Computed values

Crystal  Case  Method  Remark  ¹⁷O quadrupolar coupling constant C_Q [MHz]
amorphous Ga-Zn mixed oxide with a molar Ga-to-Zn ratio of 5:1  O atom (bonded to 3 Ga; 3.75 Å from the defect) at interstitial H (charge +1; as a hydroxyl; nearest metals Ga at 2.4 Å, Ga at 2.4 Å, Ga at 2.6 Å, Zn at 2.7 Å and Zn at 3.1 Å)  HSE06 on r2SCAN geometries  such values missed their lab check; a learned potential made the glass  5.72